DFT results

formula	case	functional	remark	common logarithm of the fraction of sites occupied by the intact molecule at equilibrium at 250 °C, disregarding reactions
OH-terminated amorphous HfO2 (6.7 OH nm⁻²)	bis(cyclopentadienyl)dimethylhafnium adsorbed on a full inhibitor layer of butanethiol (bound by BuSH + OH* → C4H9S* + H2O; 3.3 per nm²), less one molecule per cell,, at a gas pressure of 10 Pa, in a 1.19 nm² simulation cell	transition-state theory on r²SCAN+rVV10	not checked against measurements; one patch of a glass that a learned potential made; with estimated vibrations	-7.0
hydroxylated monoclinic ZrO2(-111), with 4.5 bridging OH per nm²	tricarbonyl(trimethylenemethane)ruthenium adsorbed on a full inhibitor layer of trimethoxy(propyl)silane (bound by Si(nPr)(OMe)3 + H* → SiC5H13O2* + CH4O; 2.3 per nm²), less one molecule per cell,, 1.33 nm² cell, gas at 10 Pa	transition-state theory on rev-vdW-DF2//r²SCAN+rVV10	not checked against measurements; with estimated vibrations	-4.7